Calculated properties

formula & symmetry & system & method & remark & defect's acceptor level, above the valence-band top [eV] & defect's deepest level, from the nearer band edge [eV] \\
\hline
CuCdPS4 & I-4 & copper vacancy & a hydrogen-like model (on r2SCAN's band mass) & a hydrogen-like estimate & 0.17 & 0.17 \\